- amorphous InGaZnO$_{4}$ quenched at 270 K/ps, O atom (bonded to 2 In and 2 Ga; to 1 In and 2 Ga without the defect; 3.60 Å from the defect) at interstitial H (charge -1; as a hydroxyl; nearest metals Zn at 2.6 Å, In at 2.7 Å, In at 2.7 Å, In at 2.7 Å and In at 2.9 Å): HSE06 on r2SCAN geometries (remark: such values missed their lab check; a learned potential made the glass; it may ionize in a larger cell; metals trap two of the electrons, and in HSE06 such forms are almost never as stable as charge +1) NQCC C_Q for ¹⁷O 3.34 MHz